Calculated properties

diamond cubic Si, substitutional Ti atom, charge -1, spin 1/2, about D2d symmetry, nucleus: Si with 4 Si at 2.34 to 2.36 Å, 5.98 Å from the atom with the most spin, mean of 8 alike
functional: r2SCAN on HSE06 geometries
remark: sensitive to the k-mesh; the isotropic part lacks core polarization
isotropic ²⁹Si hyperfine parameter A_iso: 1.77 MHz
²⁹Si anisotropic hyperfine parameter b (with A∥ = a + 2b): -0.38 MHz